Calculated properties

## one H2 molecule on free-standing monolayer h-BN with a triangular 16-atom hole (ten B and six N) whose 12 rim atoms are replaced by O, in the vdW physisorption well on the side called upper, the two sides of the relaxed defect not being equivalent
r2SCAN+rVV10 results
theoretical Γ-point energy gap Eg in a supercell with 112 sheet atoms: 5.57 eV